Relaxed structures from a DFT study of dicobalt hexacarbonyl tert-butylacetylene adsorbed on Ir(111), with a quarter layer of O in fcc hollows (2×2)

They can include metastable forms and reference structures, such as a clean host or a free molecule. Learned potentials proposed many of the starting structures, and made any amorphous part.

A slab (C12Co2H10Ir64O10), relaxed in r2SCAN+rVV10 with the first 32 atoms held:
98
Lattice="10.8437 0 0 -5.4218 9.3909 0 0 0 32" pbc="T T F"
Ir 0 1.565 5
Ir 2.711 1.565 5
Ir 5.422 1.565 5
Ir 8.133 1.565 5
Ir -1.355 3.913 5
Ir 1.355 3.913 5
Ir 4.066 3.913 5
Ir 6.777 3.913 5
Ir -2.711 6.261 5
Ir 0 6.261 5
Ir 2.711 6.261 5
Ir 5.422 6.261 5
Ir -4.066 8.608 5
Ir -1.355 8.608 5
Ir 1.355 8.608 5
Ir 4.066 8.608 5
Ir 1.355 0.783 7.213
Ir 4.066 0.783 7.213
Ir 6.777 0.783 7.213
Ir 9.488 0.783 7.213
Ir 0 3.13 7.213
Ir 2.711 3.13 7.213
Ir 5.422 3.13 7.213
Ir 8.133 3.13 7.213
Ir -1.355 5.478 7.213
Ir 1.355 5.478 7.213
Ir 4.066 5.478 7.213
Ir 6.777 5.478 7.213
Ir -2.711 7.826 7.213
Ir 0 7.826 7.213
Ir 2.711 7.826 7.213
Ir 5.422 7.826 7.213
Ir -1.35 2.344 9.365
Ir 1.371 2.34 9.377
Ir 4.078 2.349 9.374
Ir 6.783 2.337 9.387
Ir -2.698 4.687 9.363
Ir 0.004 4.694 9.37
Ir 2.715 4.709 9.399
Ir 5.418 4.693 9.364
Ir -4.069 7.047 9.366
Ir -1.344 7.042 9.385
Ir 1.371 7.043 9.417
Ir -2.708 9.377 9.385
Ir 0.033 9.371 9.397
Ir 2.716 9.373 9.423
Ir 5.415 9.382 9.399
Ir 4.068 7.046 9.461
Ir -1.345 3.904 11.54
Ir 0.099 1.619 11.6
Ir 2.67 1.591 11.62
Ir 5.49 1.595 11.618
Ir 8.061 1.637 11.596
Ir 1.363 3.8 11.607
Ir 4.091 3.869 11.557
Ir 6.789 3.858 11.627
Ir 5.466 6.23 11.575
Ir -2.661 6.275 11.618
Ir -0.103 6.291 11.605
Ir -1.348 8.535 11.615
Ir -4.018 8.608 11.565
Ir 1.364 8.584 11.709
Ir 2.843 6.226 11.817
Ir 4.149 8.512 11.854
O 4.075 0.779 12.839
O 9.513 0.948 12.792
O 1.225 5.388 12.778
O 6.832 5.446 12.886
H 7.123 0.389 13.725
C 3.458 5.904 13.745
C 1.448 8.537 13.718
C 4.928 8.151 13.755
O -4.812 8.373 14.12
O 3.757 4.879 14.25
H -1.269 7.24 14.238
Co 3.228 7.683 14.29
H 0.333 5.357 14.693
O 9.187 2.787 14.947
C 1.25 8.038 14.946
C 8.532 1.855 14.997
Co 7.422 0.478 15.292
C -1.143 7.584 15.268
H -1.344 8.657 15.292
C 5.888 1.387 15.552
C 0.493 5.733 15.699
O 4.969 2.02 15.772
C 0.263 7.248 15.789
H -1.89 7.079 15.886
C 3.691 7.226 15.898
H 1.502 5.461 16.013
H -0.215 5.238 16.366
O 4.031 6.879 16.931
C 8.014 0.262 16.952
C 0.352 7.637 17.268
H 0.137 8.694 17.423
H 1.333 7.408 17.686
H -0.388 7.059 17.826
O 8.401 0.25 18.025

A slab (C12Co2H10Ir64O10), relaxed in r2SCAN+rVV10 with the first 32 atoms held:
98
Lattice="10.8437 0 0 -5.4218 9.3909 0 0 0 32" pbc="T T F"
Ir 0 1.565 5
Ir 2.711 1.565 5
Ir 5.422 1.565 5
Ir 8.133 1.565 5
Ir -1.355 3.913 5
Ir 1.355 3.913 5
Ir 4.066 3.913 5
Ir 6.777 3.913 5
Ir -2.711 6.261 5
Ir 0 6.261 5
Ir 2.711 6.261 5
Ir 5.422 6.261 5
Ir -4.066 8.608 5
Ir -1.355 8.608 5
Ir 1.355 8.608 5
Ir 4.066 8.608 5
Ir 1.355 0.783 7.213
Ir 4.066 0.783 7.213
Ir 6.777 0.783 7.213
Ir 9.488 0.783 7.213
Ir 0 3.13 7.213
Ir 2.711 3.13 7.213
Ir 5.422 3.13 7.213
Ir 8.133 3.13 7.213
Ir -1.355 5.478 7.213
Ir 1.355 5.478 7.213
Ir 4.066 5.478 7.213
Ir 6.777 5.478 7.213
Ir -2.711 7.826 7.213
Ir 0 7.826 7.213
Ir 2.711 7.826 7.213
Ir 5.422 7.826 7.213
Ir 1.358 2.344 9.415
Ir 6.782 2.345 9.398
Ir -1.35 2.352 9.389
Ir 4.068 2.362 9.402
Ir -2.697 4.691 9.385
Ir 2.709 4.691 9.395
Ir 5.414 4.687 9.4
Ir -4.052 7.04 9.372
Ir -1.347 7.035 9.429
Ir 1.349 7.043 9.397
Ir 4.08 7.045 9.394
Ir -5.412 9.386 9.368
Ir -2.704 9.386 9.373
Ir 0.005 9.386 9.378
Ir 2.71 9.385 9.378
Ir 0.007 4.697 9.453
Ir 2.74 6.314 11.527
Ir 0.036 1.536 11.598
Ir 2.688 1.535 11.595
Ir 5.474 1.587 11.625
Ir 8.081 1.587 11.63
Ir 6.772 3.847 11.621
Ir -1.346 3.911 11.593
Ir 1.36 3.86 11.568
Ir 4.053 3.931 11.617
Ir -2.69 6.299 11.623
Ir 5.39 6.298 11.611
Ir -4.062 8.597 11.562
Ir -1.359 8.571 11.619
Ir 1.359 8.595 11.558
Ir 4.087 8.571 11.625
Ir 0.006 6.273 11.698
O 4.096 0.802 12.875
O 9.478 0.785 12.871
O 6.76 5.453 12.859
H -1.729 4.184 13.487
O 1.602 3.731 13.62
H 1.524 6.468 13.595
O 3.789 4.221 13.726
C 0.309 6.321 13.755
C 2.596 4.383 14.092
H -0.445 3.079 14.203
C -1.338 3.658 14.411
H 8.695 2.995 14.716
H -2.756 6.032 14.812
O 7.2 0.716 14.883
C -0.038 5.729 14.939
C 1.186 9.127 14.907
C 3.382 6.918 15.033
Co 1.916 5.898 15.08
O 4.306 7.583 15.094
C -1.43 8.351 15.118
O -2.477 8.806 15.144
Co 0.201 7.669 15.259
C -1.091 4.763 15.444
C -2.414 5.5 15.699
H 7.662 4.769 15.965
H -2.313 6.208 16.522
H 0.216 3.439 16.573
C 2.19 5.158 16.645
C -0.656 4.072 16.739
C 0.303 7.604 17.019
H -1.469 3.442 17.106
H -0.422 4.806 17.512
O 2.475 4.692 17.648
O 0.363 7.534 18.16

A slab (C12Co2H10Ir64O10), relaxed in rev-vdW-DF2 with the first 32 atoms held:
98
Lattice="10.9141 0 0 -5.4571 9.4519 0 0 0 32.208" pbc="T T F"
Ir 0 1.575 5.032
Ir 2.729 1.575 5.032
Ir 5.457 1.575 5.032
Ir 8.186 1.575 5.032
Ir -1.364 3.938 5.032
Ir 1.364 3.938 5.032
Ir 4.092 3.938 5.032
Ir 6.821 3.938 5.032
Ir -2.729 6.302 5.032
Ir 0 6.302 5.032
Ir 2.729 6.302 5.032
Ir 5.457 6.302 5.032
Ir -4.092 8.664 5.032
Ir -1.364 8.664 5.032
Ir 1.364 8.664 5.032
Ir 4.092 8.664 5.032
Ir 1.364 0.788 7.26
Ir 4.092 0.788 7.26
Ir 6.821 0.788 7.26
Ir 9.55 0.788 7.26
Ir 0 3.15 7.26
Ir 2.729 3.15 7.26
Ir 5.457 3.15 7.26
Ir 8.186 3.15 7.26
Ir -1.364 5.514 7.26
Ir 1.364 5.514 7.26
Ir 4.092 5.514 7.26
Ir 6.821 5.514 7.26
Ir -2.729 7.877 7.26
Ir 0 7.877 7.26
Ir 2.729 7.877 7.26
Ir 5.457 7.877 7.26
Ir -1.359 2.358 9.426
Ir 1.378 2.356 9.443
Ir 4.104 2.364 9.434
Ir -2.718 4.718 9.425
Ir 0.005 4.725 9.431
Ir 5.453 4.725 9.427
Ir -1.354 7.088 9.45
Ir 6.818 7.092 9.428
Ir -2.724 9.441 9.44
Ir 6.827 2.353 9.453
Ir 2.732 4.741 9.463
Ir 1.38 7.09 9.482
Ir 4.092 7.093 9.531
Ir 0.033 9.433 9.457
Ir 2.734 9.434 9.487
Ir 5.449 9.443 9.462
Ir -1.356 3.93 11.612
Ir 4.118 3.895 11.626
Ir -4.044 8.664 11.629
Ir 0.091 1.625 11.675
Ir 2.687 1.6 11.694
Ir 5.52 1.605 11.689
Ir 8.119 1.643 11.671
Ir 1.369 3.83 11.68
Ir 6.833 3.885 11.699
Ir -2.682 6.316 11.69
Ir -0.101 6.329 11.677
Ir 5.5 6.276 11.654
Ir -1.36 8.596 11.684
Ir 1.367 8.64 11.786
Ir 2.857 6.268 11.907
Ir 4.178 8.575 11.95
O 4.099 0.786 12.928
O 9.572 0.967 12.896
O 1.22 5.417 12.874
O 6.878 5.48 12.973
H 7.145 0.392 13.808
C 3.475 5.936 13.842
C 1.436 8.601 13.809
C 4.929 8.209 13.878
H -1.287 7.263 14.305
O 6.017 8.428 14.3
O 3.783 4.916 14.364
Co 3.206 7.727 14.375
H 0.37 5.403 14.797
C 1.222 8.102 15.043
C 8.57 1.87 15.127
O 9.234 2.807 15.104
C -1.178 7.623 15.34
H -1.394 8.702 15.349
Co 7.443 0.486 15.403
C 5.907 1.415 15.658
C 0.481 5.79 15.814
O 4.993 2.066 15.891
C 0.231 7.31 15.885
H -1.932 7.113 15.958
C 3.663 7.279 15.999
H 1.486 5.528 16.177
H -0.256 5.286 16.457
O 4.008 6.936 17.042
C 8.019 0.278 17.081
C 0.291 7.712 17.368
H 0.06 8.776 17.513
H 1.274 7.494 17.809
H -0.458 7.126 17.921
O 8.396 0.289 18.167

A slab (C12Co2H10Ir64O10), relaxed in vdW-DF2 with the first 32 atoms held:
98
Lattice="11.2731 0 0 -5.6365 9.7628 0 0 0 33.2672" pbc="T T F"
Ir 0 1.627 5.198
Ir 2.818 1.627 5.198
Ir 5.637 1.627 5.198
Ir 8.455 1.627 5.198
Ir -1.409 4.068 5.198
Ir 1.409 4.068 5.198
Ir 4.227 4.068 5.198
Ir 7.045 4.068 5.198
Ir -2.818 6.509 5.198
Ir 0 6.509 5.198
Ir 2.818 6.509 5.198
Ir 5.637 6.509 5.198
Ir -4.227 8.949 5.198
Ir -1.409 8.949 5.198
Ir 1.409 8.949 5.198
Ir 4.227 8.949 5.198
Ir 1.409 0.814 7.499
Ir 4.227 0.814 7.499
Ir 7.045 0.814 7.499
Ir 9.864 0.814 7.499
Ir 0 3.254 7.499
Ir 2.818 3.254 7.499
Ir 5.637 3.254 7.499
Ir 8.455 3.254 7.499
Ir -1.409 5.695 7.499
Ir 1.409 5.695 7.499
Ir 4.227 5.695 7.499
Ir 7.045 5.695 7.499
Ir -2.818 8.136 7.499
Ir 0 8.136 7.499
Ir 2.818 8.136 7.499
Ir 5.637 8.136 7.499
Ir 1.418 2.435 9.748
Ir 4.236 2.439 9.733
Ir 7.046 2.429 9.75
Ir 9.865 2.431 9.725
Ir -2.806 4.874 9.723
Ir 0.008 4.886 9.732
Ir 5.628 4.886 9.728
Ir -1.4 7.327 9.749
Ir 7.036 7.325 9.726
Ir -2.812 9.755 9.736
Ir 2.824 4.904 9.772
Ir 1.437 7.331 9.802
Ir 4.226 7.327 9.84
Ir 0.04 9.741 9.768
Ir 2.825 9.735 9.802
Ir 5.623 9.746 9.77
Ir 4.25 4.023 11.992
Ir -1.4 4.06 11.977
Ir 5.656 6.5 12.05
Ir -4.179 8.944 11.991
Ir 0.117 1.68 12.071
Ir 2.734 1.667 12.094
Ir 5.739 1.69 12.087
Ir 8.357 1.72 12.053
Ir 1.413 3.908 12.07
Ir 7.057 3.982 12.108
Ir -2.741 6.544 12.101
Ir -0.138 6.561 12.058
Ir -1.413 8.835 12.088
Ir 1.42 8.917 12.216
Ir 3.017 6.483 12.394
Ir 4.345 8.797 12.463
O 4.241 0.819 13.242
O 9.87 0.995 13.234
O 1.269 5.588 13.172
O 7.105 5.662 13.322
H 7.478 0.386 14.315
C 1.431 9.018 14.322
C 3.451 6.191 14.449
C 4.998 8.528 14.531
H -0.287 6.227 14.855
H -1.626 8.399 14.925
O 3.685 5.178 15.012
Co 3.235 8.037 14.991
O 6.058 8.762 14.994
C 1.047 8.637 15.544
C 8.904 1.969 15.719
O -1.588 2.808 15.654
C -0.021 6.346 15.902
Co 7.599 0.679 15.98
C 6.076 1.778 16.025
C -1.398 8.472 15.989
H 0.945 5.867 16.071
O 5.208 2.516 16.157
C -0.005 7.846 16.316
H -1.448 9.524 16.278
H -0.774 5.826 16.5
H -2.169 7.929 16.541
C 3.603 7.614 16.691
C 8.025 0.425 17.736
O 3.906 7.298 17.756
C 0.214 7.915 17.85
H 1.184 7.512 18.143
H 0.13 8.938 18.22
H -0.557 7.32 18.343
O 8.31 0.392 18.851
